Calculations on Hf2SnV2Te10 in P-3m1 with r2SCAN+rVV10 yield a density of 7.012 g/cc, a mean nearest-neighbor separation of 2.831 Å, a cell parameter a of 3.922 Å, a unit-cell edge length c of 32.94 Å and an average of the 3 shortest interatomic distances from the Te site of 2.832 Å.
With DFT (PBEsol), we obtain for In2GaAl2P5 in I-4m2 a hole eff. mass (directional harmonic avg.) of 0.243 mₑ, a Hill shear modulus of 40.31 GPa, a Young's modulus E in the Hill approximation of 103.1 GPa, an elastic stiffness constant C11 of 140.1 GPa and an elastic stiffness constant C12 of 34.17 GPa.